Computed values

* Cs$_2$TlAs(010) surface (No. 11), 7.5 Å thin film: WC (remark: doubtful: it includes the strain energy of another functional's geometry) γ$_{surf}$ 0.24 J m⁻²
* RhNi$_5$In$_3$Sn$_3$ (No. 25), Ga substituting for Sn (next to 3 In, 4 Ni and 2 Rh), 1 out of 6: r²SCAN+rVV10 near-Fermi-level density of states (DOS, window half-width ≈ 0.4 eV) 0.449 states/eV per atom